| Crystal | Symmetry | Functional | Remark | ΔH_mix relative to LaYO3 (C2/m) and LaScO3 (C2/m) [meV atom⁻¹] |
|---|---|---|---|---|
| La2YScO6 (lanthanum yttrium scandium oxide) | Cm | LDA | doubtful: the cell and its end members may not have kept one structure | 32.99 |